First-principles data

1. bixbyite In2O3, Mg(In) center, charge 0, spin 1/2, on the In site with 6 O at a mean 2.19 Å, about C2 symmetry, nucleus: In with 6 O at 2.12 to 2.24 Å, 4.45 Å from the atom with the most spin, mean of 2 alike: hybrid DFT (HSE06) (remark: a lower, rearranged state exists; the isotropic part lacks core polarization) principal ¹¹⁵In hyperfine value (smallest in size) -8.20 MHz, principal ¹¹⁵In hyperfine value (middle in size) -8.65 MHz, principal ¹¹⁵In hyperfine value (largest in size) -8.83 MHz